Simulation summary

## scandium tantalum oxide ScTaO4 (P2/m)
rVV10 results
isotropic shear modulus μ (Hill approximation): 39.08 GPa
polycrystalline Young's modulus (Hill): 98.63 GPa
median energy of optical transitions: 7.285 eV
isotropic Poisson ratio (VRH): 0.262

## FePt4Pd (P4/mmm)
r²SCAN results
remark: doubtful
isotropic shear modulus μ (Hill approximation): 74.30 GPa
polycrystalline Young's modulus (Hill): 201.7 GPa
elastic constant C11: 401.7 GPa
elastic constant C12: 125.5 GPa
elastic constant C13: 188.7 GPa
elastic constant C33: 311.7 GPa

## ordered BeSn0.5Si0.5Sb1.5As0.5 (P1)
PET-MAD-S 1.6 (machine-learned potential) results
isotropic shear modulus μ (Hill approximation): 38.06 GPa
polycrystalline Young's modulus (Hill): 94.02 GPa
ω_max(Γ) of the simulation cell: 528.6 cm-1
enthalpy of mixing ΔH_mix from the I-4 end members Be2SnSiAs4 and Be2SnSiSb4: 16.86 meV/atom
isotropic Poisson ratio (VRH): 0.235
longitudinal acoustic velocity (polycrystalline average): 4.651 km/s

## hafnium zirconium aluminum arsenide Hf4Zr2AlAs2 (Amm2)
PET-OMat-S (machine-learned potential) results
isotropic shear modulus μ (Hill approximation): 53.78 GPa
polycrystalline Young's modulus (Hill): 140.8 GPa
ω_max(Γ) of the simulation cell: 427.3 cm-1
enthalpy of mixing ΔH_mix from the P-62m end members Zr6AlAs2 and Hf6AlAs2: 28.95 meV/atom
isotropic Poisson ratio (VRH): 0.309
longitudinal acoustic velocity (polycrystalline average): 4.429 km/s

## TiRu6Si5 (Cmmm)
PET-OMat-S (machine-learned potential) results
isotropic shear modulus μ (Hill approximation): 109.9 GPa
polycrystalline Young's modulus (Hill): 286.1 GPa
isotropic Poisson ratio (VRH): 0.302
longitudinal acoustic velocity (polycrystalline average): 6.743 km/s
transverse elastic wave velocity in the polycrystal: 3.590 km/s
Debye temperature from elastic constants: 509.2 K

## ZnTl2SiTe4 (I-42m)
PET-OMat-S (machine-learned potential) results
isotropic shear modulus μ (Hill approximation): 10.37 GPa
polycrystalline Young's modulus (Hill): 26.62 GPa
elastic constant C11: 30.63 GPa
elastic constant C12: 15.18 GPa
elastic constant C13: 10.51 GPa
elastic constant C33: 54.51 GPa

## barium zinc sulfide BaZnS2 (P42/m)
MACE-MPA-0 (machine-learned potential) results
isotropic shear modulus μ (Hill approximation): 10.85 GPa
polycrystalline Young's modulus (Hill): 28.25 GPa
elastic constant C11: 39.44 GPa
elastic constant C12: 9.95 GPa
elastic constant C13: 17.44 GPa
elastic constant C33: 49.61 GPa

## GaZn3Pd2Ir4Fe2Ti4 (Fmm2)
MACE-MPA-0 (machine-learned potential) results
isotropic shear modulus μ (Hill approximation): 50.09 GPa
polycrystalline Young's modulus (Hill): 137.7 GPa
ω_max(Γ) of the simulation cell: 264.4 cm-1
enthalpy of mixing ΔH_mix from the P-4m2 end members Ti2FeIr2PdZn2 and Ti2FeIr2PdGa2: -4.345 meV/atom
isotropic Poisson ratio (VRH): 0.375
longitudinal acoustic velocity (polycrystalline average): 4.682 km/s

## Au5Cu2Ni2 intermetallic (Imm2)
EAM (force field) results
isotropic shear modulus μ (Hill approximation): 34.41 GPa
polycrystalline Young's modulus (Hill): 95.52 GPa
ω_max(Γ) of the simulation cell: 175.6 cm-1
enthalpy of mixing ΔH_mix from the I4/mmm end members Au5Cu4 and Au5Ni4: 1.364 meV/atom
isotropic Poisson ratio (VRH): 0.388
longitudinal acoustic velocity (polycrystalline average): 3.485 km/s

## Ba3Hf2MnO9 (P-3m1)
PET-OMat-S (machine-learned potential) results
isotropic shear modulus μ (Hill approximation): 102.2 GPa
polycrystalline Young's modulus (Hill): 250.9 GPa
elastic constant C11: 289.3 GPa
elastic constant C12: 85.06 GPa
elastic constant C13: 85.51 GPa
elastic constant C33: 287.6 GPa

## Mg6SSe5 (C2/m)
GAM results
isotropic shear modulus μ (Hill approximation): 36.27 GPa
polycrystalline Young's modulus (Hill): 89.20 GPa
isotropic Poisson ratio (VRH): 0.230
longitudinal acoustic velocity (polycrystalline average): 5.222 km/s
transverse elastic wave velocity in the polycrystal: 3.093 km/s

## SnHfS3Se (Imm2)
PET-OMAD-S (machine-learned potential) results
isotropic shear modulus μ (Hill approximation): 25.47 GPa
polycrystalline Young's modulus (Hill): 62.86 GPa
isotropic Poisson ratio (VRH): 0.234
longitudinal acoustic velocity (polycrystalline average): 3.629 km/s
transverse elastic wave velocity in the polycrystal: 2.139 km/s
Debye temperature from elastic constants: 246.4 K

## LaSbP2 (Cm)
SevenNet-0 (machine-learned potential) results
isotropic shear modulus μ (Hill approximation): 21.32 GPa
polycrystalline Young's modulus (Hill): 57.39 GPa
isotropic Poisson ratio (VRH): 0.346
longitudinal acoustic velocity (polycrystalline average): 4.081 km/s
transverse elastic wave velocity in the polycrystal: 1.981 km/s
Debye temperature from elastic constants: 227.7 K

## calcium palladium aluminum germanide Ca3PdAl3Ge2 (P-62m)
PET-OMAD-S (machine-learned potential) results
isotropic shear modulus μ (Hill approximation): 54.11 GPa
polycrystalline Young's modulus (Hill): 129.2 GPa
elastic constant C11: 131.3 GPa
elastic constant C12: 31.20 GPa
elastic constant C13: 44.38 GPa
elastic constant C33: 132.1 GPa

## ScPt5 intermetallic (P6/mmm)
MACE-MPA-0 (machine-learned potential) results
isotropic shear modulus μ (Hill approximation): 58.53 GPa
polycrystalline Young's modulus (Hill): 159.3 GPa
elastic constant C11: 275.6 GPa
elastic constant C12: 163.5 GPa
elastic constant C13: 125.0 GPa
elastic constant C33: 337.1 GPa

## Cd2Ge2PBiAs2 (C2)
PET-OMat-S (machine-learned potential) results
isotropic shear modulus μ (Hill approximation): 22.29 GPa
polycrystalline Young's modulus (Hill): 57.69 GPa
ω_max(Γ) of the simulation cell: 322.3 cm-1
enthalpy of mixing ΔH_mix from the C2 end members Cd2Ge2PAs3 and Cd2Ge2PBi3: 13.13 meV/atom
isotropic Poisson ratio (VRH): 0.294
longitudinal acoustic velocity (polycrystalline average): 3.662 km/s